Simulation summary

[PBEsol on r2SCAN geometries] molybdenum phosphide (space group P-6m2, No. 187), vacancy-mediated indium diffusion, on Mo's site, paired with a vacancy of Mo (remark: not checked against measurements; a structure wasn't relaxed in its final electronic state; a saddle isn't fully relaxed; activation energies built on it missed their lab check): migration barrier (within the (001) plane) = 4.11 eV, upper bound on the migration barrier (in all three dimensions) = 4.62 eV, top of the highest hop in which the guest moves (above the lowest guest-vacancy pair) = 0.63 eV
[optB86b-vdW on r2SCAN geometries] zirconium nitride (space group Fm-3m, No. 225), vacancy-mediated hafnium diffusion, on Zr's site, paired with a vacancy of Zr (remark: not checked against measurements; activation energies built on it missed their lab check): migration barrier (in all three dimensions) = 4.58 eV, top of the highest hop in which the guest moves (above the lowest guest-vacancy pair) = 4.58 eV